cubic O<sub>3</sub>Y<sub>2</sub> (Ia-3, cubic), silicon atom occupying an yttrium lattice site paired with interstitial oxygen, charge +1, on the Y site with 6 O at 2.25 to 2.33 Å, atom: Y with 7 O at 2.23 to 2.62 Å, 2.6 Å from the defect | DFT-r2SCAN | net Bader charge on Y in the ground state: 2.21 e | change in Y Bader charge relative to the perfect crystal: 0.01 e